r2SCAN meta-GGA run on Al2FeSe3S in P1 finished: hydrostatic pressure coefficient of the energy gap = -12.4 meV/GPa, computed derivative of the band gap with respect to ln V = 0.54 eV, computed V(∂Eg^dir/∂V) = 0.35 eV, volume dependence of the magnetic moment, ∂ln m/∂ln V = 0.06, K = 43.2 GPa
r2SCAN+rVV10 run on C6H8N2O6 in P-1 finished: hydrostatic pressure coefficient of the energy gap = -65.3 meV/GPa, computed derivative of the band gap with respect to ln V = 1.05 eV, computed V(∂Eg^dir/∂V) = 0.92 eV, K = 16.1 GPa
r2SCAN+U run on KCo(HCO2)3 in C2/c finished: hydrostatic pressure coefficient of the energy gap = -34.4 meV/GPa, computed derivative of the band gap with respect to ln V = 0.90 eV, computed V(∂Eg^dir/∂V) = 0.87 eV, volume dependence of the magnetic moment, ∂ln m/∂ln V = -0.01, K = 26.1 GPa
r2SCAN meta-GGA run on Ba5Nb3O3F20 in P63/m finished: hydrostatic pressure coefficient of the energy gap = 8.2 meV/GPa, computed derivative of the band gap with respect to ln V = -0.44 eV, computed V(∂Eg^dir/∂V) = -0.10 eV, K = 53.5 GPa
r2SCAN+U run on Ag2MnFe2P3O12 in C2/c finished: hydrostatic pressure coefficient of the energy gap = 7.0 meV/GPa, computed derivative of the band gap with respect to ln V = -0.88 eV, computed V(∂Eg^dir/∂V) = -0.88 eV, volume dependence of the magnetic moment, ∂ln m/∂ln V = 0.05, K = 127 GPa
r2SCAN meta-GGA run on LiInO2 in I41/amd finished: hydrostatic pressure coefficient of the energy gap = 46.8 meV/GPa, computed derivative of the band gap with respect to ln V = -4.32 eV, computed V(∂Eg^dir/∂V) = -4.94 eV, K = 92.4 GPa
r2SCAN+U run on VSc3O6 in R-3 finished: hydrostatic pressure coefficient of the energy gap = -4.3 meV/GPa, computed derivative of the band gap with respect to ln V = 0.81 eV, computed V(∂Eg^dir/∂V) = 0.65 eV, volume dependence of the magnetic moment, ∂ln m/∂ln V = 0.10, K = 188 GPa
r2SCAN meta-GGA run on In2CaS4 in Cccm finished: hydrostatic pressure coefficient of the energy gap = 25.0 meV/GPa, computed derivative of the band gap with respect to ln V = -0.96 eV, computed V(∂Eg^dir/∂V) = -1.36 eV, K = 38.3 GPa
r2SCAN meta-GGA run on NaBrO2 in P21/c finished: hydrostatic pressure coefficient of the energy gap = -62.5 meV/GPa, computed derivative of the band gap with respect to ln V = 1.23 eV, computed V(∂Eg^dir/∂V) = 0.45 eV, K = 19.6 GPa
r2SCAN+U run on KNiH9C2O10 in P-1 finished: hydrostatic pressure coefficient of the energy gap = 35.4 meV/GPa, computed derivative of the band gap with respect to ln V = -1.17 eV, computed V(∂Eg^dir/∂V) = -3.14 eV, volume dependence of the magnetic moment, ∂ln m/∂ln V = -0.02, K = 33.1 GPa
r2SCAN+U run on Rb2VO8P2 in Pnma finished: hydrostatic pressure coefficient of the energy gap = 22.8 meV/GPa, computed derivative of the band gap with respect to ln V = -0.65 eV, computed V(∂Eg^dir/∂V) = -0.65 eV, volume dependence of the magnetic moment, ∂ln m/∂ln V = 0.06, K = 28.3 GPa
r2SCAN meta-GGA run on MgZnW2N4 in P-3m1 finished: hydrostatic pressure coefficient of the energy gap = 11.6 meV/GPa, computed derivative of the band gap with respect to ln V = -3.28 eV, K = 283 GPa
r2SCAN+rVV10 run on MgBa2P2 in Cmc21 finished: hydrostatic pressure coefficient of the energy gap = -24.2 meV/GPa, computed derivative of the band gap with respect to ln V = 1.02 eV, computed V(∂Eg^dir/∂V) = 0.58 eV, K = 41.9 GPa
r2SCAN meta-GGA run on beta-Zn2P2O7 in C2/m finished: hydrostatic pressure coefficient of the energy gap = 45.0 meV/GPa, computed derivative of the band gap with respect to ln V = -6.02 eV, computed V(∂Eg^dir/∂V) = -7.39 eV, K = 134 GPa
r2SCAN+rVV10 run on PbCsPSe4 in Pnma finished: hydrostatic pressure coefficient of the energy gap = -81.1 meV/GPa, computed derivative of the band gap with respect to ln V = 1.49 eV, computed V(∂Eg^dir/∂V) = 1.98 eV, K = 18.4 GPa
r2SCAN meta-GGA run on ZnRb2Si2O6 in C2221 finished: hydrostatic pressure coefficient of the energy gap = 90.1 meV/GPa, computed derivative of the band gap with respect to ln V = -4.93 eV, computed V(∂Eg^dir/∂V) = -4.24 eV, K = 54.7 GPa